Simulation summary

α-cristobalite SiO2(101) terminated by 4.9 non-geminal single silanol groups per nm², reaction O-MoCl4* + H2O2 → O-MoCl3(OOH)* + HCl (co-reactant's ligand exchange; following O-H* + MoCl5 → O-MoCl4* + HCl; the grafted Mo is bonded to one O of the surface), surface cell area 1.63 nm²
functional: HSE06-D3(BJ)//r2SCAN+rVV10 with a CCSD(T) cluster correction
remark: r2SCAN+rVV10 missed its lab check on barriers; a lower path may exist; other bonds change too; the saddle may be that of another motion
reverse barrier (from the adsorbed products): 0.16 eV
overall barrier (largest rise from any state to a later one, desorption included): 1.13 eV

H-terminated Si0.75Ge0.25(001)-(2×1) apart from the reaction site, reaction Ge2H6(g) → GeH3* + GeH3* (dissociative adsorption) at the two atoms of one dimer (bare Si and bare Si), surface cell area 2.41 nm²
functional: RPBE//r2SCAN+rVV10
remark: r2SCAN+rVV10 missed its lab check on barriers; a lower path may exist; a structure isn't fully relaxed; one random arrangement of the alloy; other bonds change too; the product isn't quite the equation's
reverse barrier: 1.66 eV

O vacancy near the SiO2/Si0.5Ge0.5(001) interface, Si0.5Ge0.5 coherently strained to Si, 5.7 Å into the amorphous SiO2 from interface 1, total charge 0, reaction: Si-Si + HF → Si-F + H-Si
functional: HSE06
remark: one path at one site in one model; not checked against measurements
reverse barrier: 3.86 eV

O vacancy near the monoclinic-HfO2(001)/amorphous-SiO2 interface, 0.5 Å into the monoclinic HfO2 from interface 2, total charge +2, reaction: H in the O vacancy + H on a nearby anion → the vacancy + H2
functional: r2SCAN
remark: one path at one site in one model; an end point may not be fully relaxed; more than one step, with one saddle converged; not checked against measurements
reverse barrier: 0.94 eV

•Si≡O3 defect near the SiO2/Si(001) interface, 3.1 Å into the amorphous SiO2 from interface 1, total charge 0, reaction: Si-Cl + H2O → Si-OH + HCl
functional: HISS
remark: one path at one site in one model; the top is that of the reactants' approach, before the bond breaks; the products have a lower arrangement; not checked against measurements
reverse barrier: 0.87 eV

a regular Al-O bond near the interface of Al2SiO5 on GaN(0001), 1.1 Å into the amorphous Al2SiO5 from interface 2, the N face, (000-1), of GaN against Al2SiO5, total charge 0, reaction: Al-O + H2 → Al-H + H-O
functional: r2SCAN
remark: one path at one site in one model; the bonds that change differ from those named; the products have a lower arrangement; not checked against measurements
reverse barrier: 0.64 eV
reaction energy (final less initial state): 0.65 eV

O_3≡Si• dangling-bond centre near the interface of nitrided SiO2 on Si0.75Ge0.25(110) strained to Si, 6.1 Å into the amorphous SiO2 from interface 1, total charge 0, reaction: Si• + HF → Si-F + H
functional: LC-ωPBE
remark: one path at one site in one model; the released atom ends up bonded, not free; not checked against measurements
reverse barrier: 2.62 eV

hydroxyl-covered (0001) face of hexagonal La2O3 with an areal density of 10.0 OH nm⁻², reaction O-H* + AlMe3 → O-AlMe2* + CH4 (first ligand exchange), surface cell area 1.20 nm²
functional: HSE06-D3(BJ)//r2SCAN+rVV10
remark: r2SCAN+rVV10 missed its lab check on barriers; other bonds change too
reverse barrier (from the adsorbed products): 1.87 eV

amorphous Si2N2O with 1.7 NH2, 3.4 OH and 3.4 NH per nm², etch step (*N)(*O)2Si(NH2) + HCl(g) → (*N)(*O)SiCl(NH2) + *OH (HCl breaking the Si-O back bond), at the Si that starts bonded to O at 1.63, O at 1.64, N at 1.71 and N at 1.72 Å, whose 1.63 Å bond breaks, 1.18 nm² cell
functional: HSE06-D3(BJ)//r2SCAN+rVV10
remark: r2SCAN+rVV10 missed its lab check on barriers; a higher saddle may lie on the way; its edge-sharing tetrahedra may be unusually reactive; one patch of a glass that a learned potential made; one site of one small amorphous model; the saddle covers only a later part of the step; the saddle covers only part of the step; the surface is metastable, as it has a lower form
reverse barrier: 0.27 eV

slab of Ge(111) whose top-layer atoms are each capped with one H, etch step (*Ge)Ge(OH)3 + HF(g) → *GeH + GeF(OH)3(g) (HF breaking the last Ge-Ge back bond; once the site has reacted with 2 H2O), 1.25 nm² supercell
functional: RPBE//r2SCAN+rVV10
remark: r2SCAN+rVV10 missed its lab check on barriers; may include the relief of strain in an etched pit
reverse barrier (from the adsorbed products): 2.29 eV

vacant N site near the interface of SiO2 on both polar faces of Al0.25Ga0.75N, 5.9 Å into the Al0.25Ga0.75N from interface 2, the N face, (000-1), of Al0.25Ga0.75N against SiO2, total charge +1, reaction: the N vacancy + H2 → 2 H on its cations
functional: r2SCAN
remark: one path at one site in one model; the H2 is bound to the site; a doubtful saddle; no saddle lies above both ends; not checked against measurements
reverse barrier: 2.18 eV

clean β-Ga2O3(010), reaction H2 → H* + H* (dissociative adsorption), surface cell area 1.37 nm²
functional: HSE06-D3(BJ)//r2SCAN+rVV10
remark: r2SCAN+rVV10 missed its lab check on barriers; a product with both H on O may be much lower
reverse barrier: 0.91 eV

regular O atom near the interface of amorphous SiO2 on rutile SnO2(101), 3.7 Å into the amorphous SiO2 from interface 1, total charge +1, reaction: O-H → H on another O, sought towards the channel's middle
functional: HISS
remark: one path at one site in one model; a higher saddle may be missing; not checked against measurements
reverse barrier: 1.20 eV

dimer-reconstructed Si(100)-(2×1) surface with each dimer atom capped by one Br, etch step (*Si)2SiBr2 + HBr(g) → (*Si)SiBr3 + *SiH (HBr breaking the Si-Si back bond; once the site has reacted with 1 Br2), surface unit cell of 1.18 nm²
functional: ωB97M-V//r2SCAN+rVV10
remark: r2SCAN+rVV10 missed its lab check on barriers; a higher saddle may lie on the way; a lower path may exist; includes the strain of a crowded layer; one ligand starts as a bridge to another atom; other bonds change too; the saddle covers only a later part of the step; the saddle covers only part of the step
reverse barrier: 2.25 eV

diamond(100)-(2×1):H, one H per dimer carbon atom, etch step (*C)2(*CH)CH + NF2(g) → (*C)2(*CH)C• + NHF2(g) (NF2• taking H), 1.01 nm² supercell
functional: HSE06-D3(BJ)//r2SCAN+rVV10 with a CCSD(T) cluster correction
remark: this method missed its lab check on barriers; semilocal DFT tends to lower or remove radicals' barriers; the product is barely a minimum
reverse barrier (from the adsorbed products): 0.07 eV

Ge3≡Ge• dangling bond near the SiO2/Ge(001) interface, 1.1 Å into the Ge from interface 2, total charge 0, reaction: Ge-H → bare Ge + H in a nearby bond
functional: HSE06
remark: one path at one site in one model; the products have a lower arrangement; not checked against measurements
reverse barrier: 0.59 eV
reaction energy (final less initial state): 1.39 eV

near-interfacial O vacancy in the Al2O3/GaAs(001) heterostructure (As-terminated substrate), 2.5 Å into the amorphous Al2O3 from interface 1, the upper As-terminated (001) face of GaAs against Al2O3, total charge +1, reaction: H in the O vacancy → the vacancy + H on a nearby anion
functional: HISS
remark: one path at one site in one model; the products have a lower arrangement; not checked against measurements
reverse barrier: 0.80 eV
reaction energy (final less initial state): 1.50 eV

otherwise bare β2(2×4)-reconstructed GaAs(001) surface, reaction PH2* + H* → PH* + H2(g) (elimination from an adsorbed fragment; the group's H leaves with the other site's H) at a threefold atom at the trench's edge and the dimer atom that it bears (Ga-PH2 and As-H), surface cell area 2.55 nm²
functional: RPBE//r2SCAN+rVV10
remark: not checked against measurements; the path's product lies well above the lowest
reverse barrier (from the adsorbed products): 0.73 eV

clean monoclinic ZrO2(-111) surface, ligand transfer O* + COF2 → O-COF* + F*, which hands F to a top Zr atom (originally bonded to 6 O), surface unit cell of 1.33 nm²
functional: RPBE//r2SCAN+rVV10
remark: not checked against measurements; a higher saddle may lie on the way; a lower path may exist; the ligand ends on another atom; the saddle covers only a later part of the step; the saddle covers only part of the step
reverse barrier: 1.49 eV

regular Hf-O bond near the o-Hf0.5Zr0.5O2(100)/a-SiO2 interface, 0.2 Å into the orthorhombic Hf0.5Zr0.5O2 from interface 1, total charge 0, reaction: among the atoms of Hf-O + HF, a step that breaks Zr-O, Hf-O, Hf-O, Hf-O, Si-O and F-H and forms Zr-O, Hf-O, Hf-O, Si-F and O-H
functional: RPBE
remark: one path at one site in one model; a more direct path may be much lower; an end point may not be fully relaxed; the path dips below its end; not checked against measurements
reverse barrier: 1.79 eV

As3≡Ga• dangling bond near the Al2O3/In0.5Ga0.5As(110) interface, 1.2 Å into the In0.5Ga0.5As from interface 1, the upper (110) face of In0.5Ga0.5As against Al2O3, total charge +1, reaction: Ga-H → bare Ga + H in a nearby bond
functional: HISS
remark: one path at one site in one model; the bonds that change differ from those named; not checked against measurements
reverse barrier: 0.27 eV

•C≡Si3 defect near the interface of SiO2 on polar-face 4H-SiC in model 2, 0.8 Å into the 4H-SiC from interface 2, the C face, (000-1), of 4H-SiC against SiO2, total charge 0, reaction: C• + H2 → C-H + H
functional: LC-ωPBE
remark: one path at one site in one model; the same calculation in HSE06 missed its lab check
reverse barrier: 0.41 eV

adsorbate-free MgO(100), ligand transfer O* + SiF4 → O-SiF3* + F*, which hands F to a top Mg atom (originally bonded to 5 O), surface unit cell of 1.41 nm²
functional: HSE06-D3(BJ)//r2SCAN+rVV10
remark: not checked against measurements; a higher saddle may lie on the way; a lower path may exist; includes a rearrangement of the surface; the saddle covers only a later part of the step; the saddle covers only part of the step; the saddle may be that of another motion
reverse barrier: 0.03 eV

near-interface oxygen vacancy in a-Al2O3/a-SiO2, 0.9 Å into the amorphous SiO2 from interface 1, total charge 0, reaction: Si-Si + H2O → Si-OH + H-Si
functional: r2SCAN
remark: one path at one site in one model; an end point may not be fully relaxed; more than one step, with one saddle converged; the path dips below its end; the products have a lower arrangement; not checked against measurements
reverse barrier: 1.24 eV

otherwise uncovered (10-10) surface of GaN, reaction SiH4(g) + NH2* → NH(SiH3)* + H2(g) (exchange with a surface group; the molecule's Si atom gives one of its own H atoms to the leaving group, and takes the surface's) at a surface Ga atom, H on an adjacent N, 1.32 nm² surface cell
functional: HSE06-D3(BJ)//r2SCAN+rVV10
remark: not checked against measurements; a higher saddle may lie on the way; other bonds change too; the reference surface relaxed to a lower form; the saddle covers only a later part of the step; the saddle covers only part of the step; the surface rearranged as it relaxed
reverse barrier (from the adsorbed products): 1.98 eV

amorphous Ta2O5 with an OH coverage of 4.7 nm⁻², etch step *Ta + *OH + HCl(g) → *Ta-Cl + H2O(g) (HCl turning OH into H2O), surface unit cell of 1.27 nm²
functional: rev-vdW-DF2//r2SCAN+rVV10
remark: not checked against measurements; a barrierless path may exist; a higher saddle may lie on the way; one patch of a glass that a learned potential made; the saddle covers only a later part of the step; the saddle covers only part of the step; the surface is metastable, as it has a lower form
reverse barrier (from the adsorbed products): 0.06 eV

wurtzite ZnO(10-10), hydroxylated with 3.0 nm⁻² terminal OH, 3.0 nm⁻² bridging OH and 3.0 nm⁻² H2O, reaction O-H* + ZrCp(NMe2)3 → O-Zr(C5H5)(NMe2)2* + HNMe2 (first ligand exchange), surface cell area 1.34 nm²
functional: HSE06-D3(BJ)//r2SCAN+rVV10
remark: r2SCAN+rVV10 missed its lab check on barriers; a higher saddle may lie on the way; the saddle covers only a later part of the step; the saddle covers only part of the step; the saddle may be that of another motion
reverse barrier (from the adsorbed products): 0.79 eV

Si3N4 (amorphous, surface F: 4.3 nm⁻², surface NH: 4.3 nm⁻²), etch step (*N)2(*NH)SiF + HF(g) → (*N)(*NH)SiF2 + *NH (HF breaking the Si-N back bond (to *N)), Si site, starting coordination 1 F (1.59 Å) + 3 N (1.69, 1.80, 1.84 Å), rupture of the 1.80 Å bond, lateral cell area 1.16 nm²
functional: r2SCAN+rVV10
remark: this method missed its lab check on barriers; a ligand bridges two atoms, which the equation doesn't show; its edge-sharing tetrahedra may be unusually reactive; one patch of a glass that a learned potential made; one site of one small amorphous model; the surface is metastable, as it has a lower form
reverse barrier: 1.05 eV

hydroxylated monoclinic HfO2(-111) with 2.3×10¹⁴ cm⁻² terminal and 2.3×10¹⁴ cm⁻² bridging OH groups, reaction O-SiH2(NHtBu)* + H2O → O-SiH2(OH)* + tBuNH2 (co-reactant's ligand exchange; following O-H* + SiH2(NHtBu)2 → O-SiH2(NHtBu)* + tBuNH2; the grafted Si is bonded to two O of the surface), surface cell area 1.31 nm²
functional: RPBE//r2SCAN+rVV10
remark: r2SCAN+rVV10 missed its lab check on barriers; a higher saddle may lie on the way; other bonds change too; the barrier may be largely the molecule's release from another site
reverse barrier (from the adsorbed products): 1.97 eV

vacant oxygen site near the boundary between (11-20)-oriented ZnO and its amorphous Al2O3 overlayer, 5.5 Å into the ZnO from interface 1, total charge +2, reaction: H in the O vacancy + H on a nearby anion → the vacancy + H2
functional: r2SCAN
remark: one path at one site in one model; not checked against measurements
reverse barrier: 0.41 eV

hydroxyl-terminated α-Al2O3(0001), 15.3 bridging OH per nm², reaction O-H* + O-SiH(NMe2)2* → (O)2SiH(NMe2)* + HNMe2 (later ligand exchange; following O-H* + SiH(NMe2)3 → O-SiH(NMe2)2* + HNMe2; the grafted Si is bonded to one O of the surface), surface cell area 1.37 nm²
functional: ωB97M-V//r2SCAN+rVV10
remark: r2SCAN+rVV10 missed its lab check on barriers; a higher saddle may lie on the way; a lower path may exist; other bonds change too; the by-product is still bonded
reverse barrier (from the adsorbed products): 0.79 eV

ScF3(100) at its fivefold site, ligand transfer F* + Sn(acac)2 → acac* + SnF(acac), which hands acac to a top Sc atom (originally bonded to 5 F), surface unit cell of 1.62 nm²
functional: rev-vdW-DF2//r2SCAN+rVV10
remark: r2SCAN+rVV10 missed its lab check on barriers; a higher saddle may lie on the way; a lower path may exist; the saddle covers only a later part of the step; the saddle covers only part of the step
reverse barrier (from the adsorbed products): 0.33 eV